DFT results

Calculations on Si-N bond breaking by H2O (aqueous, Si3N4 cluster model Si(NH2)3-N(SiH3)2) (3 additional explicit water molecules, pure water, associative mechanism) with LC-ωPBE-D3(BJ)/SMD//B3LYP-D4 (remark: this method missed its lab check; in ωB97M-V/SMD it lies below a neighboring minimum, so is no barrier from that side) yield a Gibbs energy of the second transition state relative to the separated reactants (H transfer, 25 °C) of 44.5 kJ/mol. With RPBE//r²SCAN+rVV10, we obtain for the etch step (*Ge)SiF3 + *Ge-F → *Ge + *Ge + SiF4(g) (SiF4 leaving, with a neighbour's F; once the site has reacted with 2 F2; Ge in place of two of the site's Si neighbours) on Si(100)(2×1)-F, one F atop each dimer atom (1.18 nm² supercell) (remark: r2SCAN+rVV10 missed its lab check on barriers) an activation barrier of 0.42 eV and a reverse barrier (from the adsorbed products) of 1.63 eV. With RPBE//rev-vdW-DF2, we obtain for the step NH(ad) + O(ad) → OH(ad) + N(ad) on the Si termination of IrSi(011) (axis convention b < a < c) (remark: not checked against measurements) a reaction energy (each species adsorbed separately) of -0.43 eV. Calculations on the reaction C6H11O* + H2O → C6H12O + OH* at a full inhibitor layer of 3-hexyne (bound by hexyne + H* → C6H11*; 3.0 per nm²) on hydroxylated m-ZrO2(-111) slab carrying 4.5 bridging OH per nm² (surface cell area 1.33 nm²) with r²SCAN+rVV10 yield a length of the new O-Zr bond in the product of 2.01 Å. With r2SCAN, we obtain for an O atom (bonded to 3 In and 1 Zn; 2.46 Å from the defect) at an O vacancy holding two H (charge +2; as one H on metal and a hydroxyl; the missing O was bonded to 3 In; nearest metals In at 1.8 Å, In at 2.3 Å, In at 2.3 Å, In at 3.2 Å and In at 3.6 Å) in amorphous 10:1:1 indium-gallium-zinc oxide (remark: not checked against measurements; a learned potential made the glass; without the cell's charged background, about 0.2 eV higher per unit of positive charge; with the core hole its sign may differ) an initial-state O 1s binding-energy shift (relative to its element's mean in the defect-free film) of 0.62 eV and an initial-state O 1s binding-energy shift (relative to the same atom without the defect) of 0.56 eV. With CCSD(T)//PBE0-D3(BJ), we obtain for the gas-phase reaction RhCl(cod) → Rh(cod) + Cl (cod: 1,5-cyclooctadiene) (remark: not checked against measurements) a bond dissociation enthalpy at 298 K of 402.1 kJ/mol. With RPBE-D3//r²SCAN+rVV10, we obtain for octafluorocyclobutane adsorbed on Si0.5Ge0.5(100), with OH on each dimer's Si and H on its Ge, on alternate sides of the row (coverage 0.82 per nm², intact) (remark: not checked against measurements; one random arrangement of the alloy) an adsorption energy (negative if bound) of -0.22 eV. With r2SCAN, we obtain for ZnO (wurtzite), Li content 25% and Al content 25% of cation sites (single-domain, fully relaxed Zn24Li12Al12O48 supercell, one special quasi-random structure) (remark: not checked against measurements) an elastic constant C11 of 174 GPa, an elastic constant C12 of 84 GPa, an elastic constant C13 of 77 GPa, an elastic constant C33 of 178 GPa and an elastic constant C44 of 44 GPa. Calculations on the reaction O-H* + O-SiHCl2* → (O)2SiHCl* + HCl (later ligand exchange; following O-H* + SiHCl3 → O-SiHCl2* + HCl; the grafted Si is bonded to one O of the surface) on hydroxylated α-Al2O3(0001) with 15.3 bridging OH/nm² (1.37 nm² supercell) with HSE06-D3(BJ)//r²SCAN+rVV10 (remark: not checked against measurements) yield a reaction energy (to the separated products) of 0.61 eV, a reaction energy (to the adsorbed products, before desorption) of 0.27 eV and a desorption energy of the gaseous product of 0.34 eV. With r²SCAN + T-matrix and Boltzmann transport, we obtain for In replacing Ga in zinc-blende GaP (space group F-43m) (neutral charge state, defect density 1×10²⁰ cm⁻³) (remark: this method missed its lab check) a lattice thermal conductivity at 300 K (free paths limited by boundaries to 20 nm) of 6.75 W/(m K), a lattice thermal conductivity at 300 K (free paths limited by boundaries to 100 nm) of 15.1 W/(m K) and a lattice thermal conductivity at 300 K (free paths limited by boundaries to 1000 nm) of 30.2 W/(m K). Calculations on In on Ga's site next to a vacancy of N in wurtzite GaN (space group P63mc) (net spin 0 μB at charge +3 and 1 μB at charge +2) with HSE06 + one-dimensional multiphonon theory (remark: the repulsion is overstated; depends on where the coupling is taken; such values missed their lab check badly, and real capture can be far faster) yield a direct multiphonon capture cross-section at 300 K (hole capture at charge +2) of 2.6e-23 cm², a direct multiphonon capture cross-section at 450 K (hole capture at charge +2) of 6.3e-22 cm², a direct multiphonon capture coefficient at 300 K (hole capture at charge +2) of 2.6e-16 cm³/s and an activation energy of the capture cross-section near 300 K (hole capture at charge +2) of 0.24 eV. With PBEsol, we obtain for H hopping between interstitial positions in hcp Ru (path: the lowest for long-range travel along one line) (remark: a rival form or path lies close; this method missed its lab check) a migration barrier at a hydrostatic volume change of -1.5% of 0.633 eV, a migration barrier at a hydrostatic volume change of +1.5% of 0.566 eV, a migration barrier at -2% biaxial strain in the (001) plane of 0.769 eV, a migration barrier at +2% biaxial strain in the (001) plane of 0.452 eV, a migration barrier at -1% strain under uniaxial stress along [100] of 0.627 eV and a migration barrier at +1% strain under uniaxial stress along [100] of 0.569 eV.